When Ba3ZrF10 (Cmcm, No. 63) is calculated with r²SCAN, the field gradient Vzz (Zr) is 7.85 ×10²¹ V/m², the field gradient's asymmetry (Zr) is 0.75, the quadrupole coupling size (Zr) is 33.4 MHz and the highest NQR line (Zr) is 9.22 MHz.
We ran r²SCAN on NiZnGe (I4/mmm) and found that its colour CIELAB (L*) is 80, its colour CIELAB (a*) is 6, its colour CIELAB (b*) is 10 and its colour CIELAB (C*) is 12.
We ran r²SCAN on Au3Zn7 (C2/m) and found that its interband ε2 (3 eV) is 6.7 and its interband ε2 (5 eV) is 3.4.
When GeVO4 (I-4, No. 82) is calculated with r2SCAN+U, the site moments (V) is 0.75 μB.
We ran r²SCAN on Na3Y2NpS6 (C2/m, No. 12) and found that its mean electron effective mass is 0.64 m_e.
When YPt2Zn3 (P6/mmm, No. 191) is calculated with r²SCAN, the wavelength (dip in reflectance) is 400 nm and the reflectance (dip in reflectance) is 33 %.
When Mg2MnSc2S6 (C2/m, No. 12) is calculated with r²SCAN, the nearest neighbours (Mn–S) is 2.50 Å, the nearest neighbours (Sc–S) is 2.56 Å and the nearest neighbours (Mg–S) is 2.59 Å.
We ran r²SCAN on Sc3Au2Al3 (P-62m, No. 189) and found that its states at Fermi level with spin-orbit coupling is 0.51 per eV per atom.